First-principles data

| compound | symmetry | system | method | remark | result |
|---|---|---|---|---|---|
| tetragonal MnFe<sub>2</sub>Pt<sub>2</sub>Pd<sub>5</sub> | P4mm | - | WC | - | density of electronic states g(E) within roughly 0.2 eV on either side of the Fermi level 1.004 states/eV per atom; spin polarization around the Fermi energy -25.35 %; highest spin magnetic moment among all atomic sites 3.653 μ_B |
| hexagonal NiCo<sub>6</sub>Ge | P-6m2 | - | HSE | - | density of electronic states g(E) within roughly 0.2 eV on either side of the Fermi level 0.224 states/eV per atom; spin polarization around the Fermi energy -21.80 %; highest spin magnetic moment among all atomic sites 1.999 μ_B |
| orthorhombic VCu<sub>2</sub> | Immm | - | WC | - | density of electronic states g(E) within roughly 0.2 eV on either side of the Fermi level 0.696 states/eV per atom; Fermi velocity averaged over the Fermi surface 2.700 10⁵ m/s |
| cubic PtCu<sub>3</sub>Al<sub>4</sub> | Im-3m | - | OFR2 | - | density of electronic states g(E) within roughly 0.2 eV on either side of the Fermi level 0.203 states/eV per atom |
| VCr2AlB4 | Pmmm | - | DFT-LDA | - | density of electronic states g(E) within roughly 0.2 eV on either side of the Fermi level 0.374 states/eV per atom |
| tetragonal MgCuSTe | P4/mmm | - | MS-B86bl | - | density of electronic states g(E) within roughly 0.2 eV on either side of the Fermi level 0.425 states/eV per atom; Fermi velocity averaged over the Fermi surface 4.848 10⁵ m/s |
| tetragonal Mn<sub>2</sub>Pt<sub>3</sub>Al | P4mm | - | WC | - | density of electronic states g(E) within roughly 0.2 eV on either side of the Fermi level 0.604 states/eV per atom; spin polarization around the Fermi energy 25.65 %; highest spin magnetic moment among all atomic sites 3.493 μ_B |
| orthorhombic CaGd<sub>3</sub>Se<sub>4</sub> | Cmmm | - | HSE | not the ground state | density of electronic states g(E) within roughly 0.2 eV on either side of the Fermi level 0.343 states/eV per atom; spin polarization around the Fermi energy 4.77 %; highest spin magnetic moment among all atomic sites 7.160 μ_B |
| tetragonal Ba<sub>2</sub>Zn<sub>7</sub>Cd | P-4m2 | uniaxial strain ∥ [110]: -2% | GGA-PBEsol | - | density of electronic states g(E) within roughly 0.2 eV on either side of the Fermi level 0.701 states/eV per atom; ΔE vs. the undeformed cell 0.516 meV/atom; uniaxial stress (+ tensile, − compressive) -0.359 GPa |
| trigonal Ga<sub>2</sub>AlN<sub>2</sub>P | P3m1 | - | r²SCAN+rVV10 | - | density of electronic states g(E) within roughly 0.2 eV on either side of the Fermi level 0.060 states/eV per atom |
| tetragonal Co<sub>4</sub>Pt<sub>5</sub>Cu | P4/mmm | biaxially strained by +1% in the (001) plane | GGA-PBEsol | - | density of electronic states g(E) within roughly 0.2 eV on either side of the Fermi level 1.059 states/eV per atom; spin polarization around the Fermi energy -60.17 %; highest spin magnetic moment among all atomic sites 1.898 μ_B; orbital moment of the most magnetic element 0.082 μ_B; ΔE vs. the undeformed cell 2.719 meV/atom; average in-plane stress (tensile positive) 3.196 GPa |
| tetragonal HfPdAu | I4mm | at the lattice parameters of HfPdCu | GGA-PBEsol | - | density of electronic states g(E) within roughly 0.2 eV on either side of the Fermi level 0.340 states/eV per atom; Fermi velocity averaged over the Fermi surface 5.838 10⁵ m/s; G<sub>H</sub> 82.69 GPa; Hill Young's modulus E<sub>H</sub> 226.1 GPa; elastic stiffness c11 323.1 GPa; elastic stiffness c12 288.9 GPa |